DFT results

| Formula | Symmetry | Functional | Computed least direct gap [eV] |
|---|---|---|---|
| dicesium chromate | Pnma | revPBE | 3.10 |